Calculated properties

Calculations on NbW4 (space group I4/m) with HISS yield a calculated band gap of 0.00 eV.
With r2SCAN meta-GGA, we obtain for Sr2LuNbO6 (space group C2/m) a calculated band gap of 3.61 eV.
Measurements on CdSe (P63mc) find a band gap of 1.7 eV (hexagonal). With LAK, we obtain for wurtzite CdSe (space group P63mc) a calculated band gap of 1.26 eV.
With HISS, we obtain for CdLaAu2Zn2 (space group C2/m) (on the lattice of MgLaAu2Zn2) a calculated band gap of 0.00 eV.
Calculations on IrCo5 (space group P-62m) (+3.6% shear strain between [1-100] and [0001]) with DFT-LDA yield a calculated band gap of 0.00 eV.
Calculations on SrCaNi8Sn4 (space group I422) with HSE06 hybrid DFT yield a calculated band gap of 0.00 eV.
Calculations on NaSrSbCl6 (space group P312) with DD-RSH-CAM yield a calculated band gap of 5.40 eV.
With WC, we obtain for Mg2CoSn (space group P63/mmc) a calculated band gap of 0.00 eV.
Experiment gives unstrained Ni (Fm-3m) a band gap of 0 eV (a metal, no gap). With PBEsol+SOC, we obtain for hexagonal close-packed nickel (+1.5% uniaxial strain along [0001]) a calculated band gap of 0.00 eV.
With DFT-LDA, we obtain for Na2BeSnP2 (space group P3m1) a calculated band gap of 0.65 eV.
Calculations on Ge7Si (space group P-4m2) (-1% uniaxial strain along [100]) with DFT (PBEsol) (remark: doubtful: the gap is so narrow that the bands may be crossed or inverted) yield a calculated band gap of 0.06 eV.
With r2SCAN meta-GGA, we obtain for Re3PtS4Te4 (space group R3m) a calculated band gap of 0.00 eV.
With evGW0@PBEsol, we obtain for elemental bromine (Br) (space group Cmce) a calculated band gap of 2.50 eV.
With HSE06+D3, we obtain for CH4N2Se (space group Pmc21) (at 1 GPa) a calculated band gap of 3.92 eV.
Calculations on C4H5ClN2O4 (space group P21/c) (at 4.5 GPa) with revPBE0 yield a calculated band gap of 5.62 eV.
Calculations on TaNbWMo (space group F-43m) with MS1 yield a calculated band gap of 0.00 eV.